CaZnSn (P63mc) by r2SCAN meta-GGA → density of states within about 0.4 eV of the Fermi level 0.099 states/eV per atom
zinc-blende aluminum arsenide (F-43m), (110) face, slab thickness = 12.1 Å by HSE06@PBE → ionization potential 5.73 eV [expt.: AlAs (F-43m): ionisation energy = 6 eV]
Pt5Al (P-62m), (10-10) face, slab thickness = 16.6 Å by r2SCAN meta-GGA → density of states within about 0.2 eV of the Fermi level 0.975 states/eV per atom
Mg4VO5 (I4/m) by HSE06 hybrid DFT (remark: not the ground state) → lattice constant a 6.677 Å, lattice constant c 4.242 Å, density 4.006 g/cm³, mean distance to the nearest neighbour 2.087 Å, shortest distance between two atoms 2.079 Å
NaMgCuF6 (P312), (11-20) face, slab thickness = 5.1 Å by HISS (remark: doubtful: the run may have ended in a false, metastable or unconverged electronic or spin state) → calculated band gap 3.33 eV
In6AlP6Sb (R3m), neutral P vacancy (site 1 of 6), 42-atom cell, from the pure elements by PET-OMat-S (machine-learned potential) → formation energy 2.13 eV
Sc3Bi2Se (C2/m), neutral vacant selenium site (Vac_Se), 36-atom supercell, referenced to the pure elements by r2SCAN meta-GGA → formation energy 4.67 eV
WPt3 (P6_3/mmc), (0001) face, slab thickness = 9.2 Å by DFT (PBEsol) → surface energy 2.02 J/m2
CoNiCuAl3 (P4mm), (110) face, slab thickness = 8.1 Å by DFT-LDA (remark: doubtful: it includes the strain energy of another functional's geometry) → surface energy 1.87 J/m2
NiAgAl2 (P4/mmm), iron-for-nickel substitution (Fe_Ni), sublattice concentration 1/8 by r²SCAN+rVV10 → density of states within about 0.4 eV of the Fermi level 0.268 states/eV per atom, spin polarisation near the Fermi level -3.44 %, largest spin moment on one atom 1.688 μB
V4AlC2 (Cmcm), selenium-for-carbon substitution (Se_C), sublattice concentration 1/12 by GAM → density of states within about 0.4 eV of the Fermi level 0.711 states/eV per atom
HfV2Ta6C6 (Immm) by PET-OMat-S (machine-learned potential) → volume 12.7 Å³/atom
RhPb2 (I4/mcm) by HSE06 hybrid DFT → calculated band gap 0.00 eV [expt.: band gap = 0 eV (C16, a metal, no gap)]
Sr2RuRhSi2 (P-4m2), neutral vacant silicon site (Vac_Si), 24-atom supercell, referenced to the pure elements by DFT (PBEsol) → formation energy 3.53 eV
BaZrWN4 (P2_1/m) by PET-OMAD-S (machine-learned potential) → volume 16.7 Å³/atom
ZrNi2Al5 (I4/mmm), (100) face, slab thickness = 6.0 Å by SG4 (remark: doubtful: it includes the strain energy of another functional's geometry) → surface energy 2.01 J/m2
TlHClBr (Cm) by optB88-vdW (remark: doubtful: it includes the strain energy of another functional's geometry) → formation energy -0.85 eV/atom
CaRu6P4 (P-6m2) by r2SCAN meta-GGA → density of states within about 0.4 eV of the Fermi level 0.528 states/eV per atom
MgZr3 (Fmmm) by OFR2 → volume 22.0 Å³/atom
Pt5PdCu4 (P4/mmm), (110) face, slab thickness = 3.9 Å by DFT (PBEsol) (remark: doubtful) → density of states within about 0.2 eV of the Fermi level 1.488 states/eV per atom
Ru (ruthenium) (R-3m), (0001) face, slab thickness = 17.1 Å by r2SCAN meta-GGA → mean distance to the nearest neighbour 2.595 Å, distance between the film's outermost nuclei 14.83 Å, shortest distance between two atoms 2.554 Å
ZrAuIn (P-62m), (10-10) face, slab thickness = 6.2 Å by HSE06 hybrid DFT (remark: doubtful: it includes the strain energy of another functional's geometry) → surface energy 1.66 J/m2
B2 ruthenium monosilicide, chromium-for-ruthenium substitution (Cr_Ru), sublattice concentration 1/16 by r2SCAN meta-GGA → substitution energy 1.27 eV
Mn5Si3-type Zr5Si3 (P6_3/mcm), arsenic-for-silicon substitution (As_Si), sublattice concentration 1/12 by r2SCAN meta-GGA → density of states within about 0.4 eV of the Fermi level 0.497 states/eV per atom
SrIr5Zn7 (C2), neutral Ir vacancy (next to 4 Ir and 6 Zn), 26-atom cell, from the pure elements by r2SCAN meta-GGA → formation energy 1.28 eV
V2GaC (P6_3/mmc), sulfur-for-carbon substitution (S_C), sublattice concentration 1/8 by r²SCAN+SOC (remark: doubtful: it includes the strain energy of another functional's geometry) → substitution energy 1.47 eV
GeTiTe3 (R-3), atomically thin sheet, 1L by r²SCAN+D3(BJ) (remark: doubtful) → cleavage energy 0.33 J/m2
HfZrCS (P-3m1), neutral S vacancy, 32-atom cell by rev-vdW-DF2 → density of states within about 0.4 eV of the Fermi level 0.267 states/eV per atom
GeC (germanium carbide) (P4_2/mnm) by WC → electron effective mass 0.36 m_e
WCr (Pm-3m), (110) face, slab thickness = 8.5 Å by DFT (PBEsol) → work function 4.95 eV
NaLi2BiO4 (Fmmm) by DD-r²SCANH → calculated band gap 2.93 eV
NiAs-type CoS (P63/mmc), (10-10) surface, 14.3 Å film by DFT (PBEsol) → surface energy 0.66 J/m2